Calculated properties

compound; space group; functional; remark; largest atomic moment [μB]; magnetisation [T]; size of the spin polarisation at Fermi level [%]; lead of parallel spins over the best other order [meV per magnetic atom]
Mn₇O₈; C2/m, monoclinic; r2SCAN+U; the magnetic order is undecided; 4.13; 0.41; 29; -46.9